Computed values

Na4LiBiO5 [C2/m, monoclinic] by DFT-r2SCAN -> electron DOS effective mass 0.45 m_e, effective density of states for electrons at T = 300 K 7.5e+18 cm^-3, energy offset of the second conduction band from the first 3.07 eV, mh 2.1 m_e, density of states effective mass of holes 7.4 m_e, NV (300 K) 5.1e+20 cm^-3